{"formula": "antifluorite Mg2Ge", "sg": "Fm-3m", "case": "P substituting for Ge, 1 in 8", "xc": "PBEsol", "substitutional energy [eV]": -0.42}
{"formula": "AlRu2Mo", "sg": "Fm-3m, cubic", "case": "Si on the Al site, 1 in 8", "xc": "r²SCAN", "substitutional energy [eV]": 0.71}
{"formula": "ReHgO3", "sg": "Pm-3m, cubic", "case": "Ga on the Re site, 1 in 8", "xc": "PET-OMAD-S (machine-learned potential)", "substitutional energy [eV]": -0.73}
{"formula": "Al4GaAs4Sb", "sg": "Cm, monoclinic", "case": "Te on the As site (site 4 of 4), 1 in 12", "xc": "LDA", "remark": "doubtful: it includes the strain energy of another functional's geometry", "substitutional energy [eV]": 1.05}
{"formula": "GaZnAu", "sg": "P31m, trigonal", "case": "Cu on the Au site (next to 6 Ga and 3 Zn), 1 in 9", "xc": "rVV10", "remark": "doubtful: it includes the strain energy of another functional's geometry", "substitutional energy [eV]": 0.22}
{"formula": "2H-CuInO2", "sg": "P63/mmc", "case": "Pb substituting for In, 1 in 8", "xc": "PET-OMat-S+D3(BJ) (machine-learned potential)", "substitutional energy [eV]": 2.06}
{"formula": "NiRuSi4", "sg": "P4/mmm, tetragonal", "case": "Ir on the Ru site, 1 in 4", "xc": "MACE-MPA-0 (machine-learned potential)", "substitutional energy [eV]": -0.51}
{"formula": "α-cristobalite germanium dioxide", "sg": "P4_12_12, tetragonal", "case": "N on the O site, 1 in 16", "xc": "SevenNet-0 (machine-learned potential)", "substitutional energy [eV]": 4.65}
{"formula": "β-molybdenum digermanide", "case": "Ga on the Ge site, 1 in 18", "xc": "PBE", "substitutional energy [eV]": -0.10}
{"formula": "MgRh6As4", "sg": "P-6m2", "case": "Ni substituting for Rh (4-fold site), 1 in 18", "xc": "PBE", "remark": "doubtful: it includes the strain energy of another functional's geometry", "substitutional energy [eV]": 0.39}
{"formula": "MgCuAl2", "sg": "Cmcm", "case": "Li substituting for Mg, 1 in 12", "xc": "PBEsol", "substitutional energy [eV]": -0.01}
{"formula": "TiBr3", "case": "Pb substituting for Ti in a sheet, 1 in 8", "xc": "r²SCAN", "remark": "doubtful: it includes the strain energy of another functional's geometry", "substitutional energy [eV]": 1.33}